{"compound": "C on Si's site with added H near the SiO2/4H-SiC(11-20) interface", "system": "2.3 Å into the 4H-SiC from interface 1", "method": "r²SCAN", "remark": "one site in one model; its depth differs with its charge; the same calculation in HSE06 missed its lab check", "transition level above valence band of 4H-SiC (+1/0) [eV]": 0.99}
{"compound": "near-interface carbon interstitial in Al2O3/4H-SiC(0001)", "system": "1.7 Å into the amorphous Al2O3 from interface 2, the C face, (000-1), of 4H-SiC against Al2O3, bonded to 1 Al + 2 O at charge 0, bonded to 2 Al + 1 O at charge -4", "method": "r²SCAN", "remark": "one site in one model; the glass itself may hold the carrier; includes a wider rearrangement of the stack; involves a charge that breaks a bond of the interface's own; the defect moves or rebonds away from this site; not converged with the cell's size; the same calculation in HSE06 missed its lab check", "transition level above valence band of 4H-SiC (-2/-4) [eV]": 2.29}